With rev-vdW-DF2, we obtain for B2 O6 Sn1 Zr1 [R-3, No. 148] an E_form of -2.59 eV/atom.

With a photodiode's simulation (drift-diffusion from r²SCAN and HSE06, with an input set by hand), we obtain for SrBiO3 [P21/c] (wavelength: 580, thickness: 500, diameter: 5, bias: 0, gap: HSE06, bands: semilocal, electron mobility: 30, hole mobility: 30) (remark: with an input set by hand) a PD bandwidth of 4.03 GHz, a quantum efficiency under 580 nm illumination of 100 %, a product of 3 dB bandwidth and QE of 4.03 GHz and a J_sat of 617.8 A/cm².